According to r2SCAN+U, MnO2 (I-4) has a calculated direct band gap of 0.65 eV. When MnO2 (pyrolusite, P42/mnm) is measured, the band gap is 0.25 eV. At the DFT-PBEsol level, CoSe (P63/mmc) shows a formation energy per atom of -0.21 eV atom⁻¹. As measured, it has a formation enthalpy of -14.6 kcal/mol (298 K). At the DFT-r2SCAN level, calcium fluoride (CaF2) (P-62m) (no spin) shows a theoretical density of 3.57 g/cm³ and an E_coh of 5.48 eV atom⁻¹. As measured, CaF2 (Fm-3m) has a density of 3.18 g/cm³ (natural) and a cohesive energy of 370.6 kcal/mol (experimental atomization energy per formula unit). At the r2SCAN+rVV10 level, Li2Cu3Mn5Te10 (P2) shows a total magnetic moment per atom of 1.00 μ_B/atom.